At the r²SCAN level, Ru substituting for Al at the coincidence interface of Al-terminated θ-CuAl2(001) with O-terminated α-quartz SiO2(0001) (most stable site, one solute atom per 1.08 nm², matched at 3:5 surface cells, rotated by 15°, SiO2 strained by 3.5% and -0.4%) (remark: an idealized interface, with no sites tried inside the SiO2; the partner has distorted; a lower, rearranged form isn't counted) shows a shortest Ru-Al distance from the solute of 2.36 Å, a shortest Ru-Cu distance from the solute of 2.83 Å and a Voronoi volume of the Ru solute of 14.3 Å³.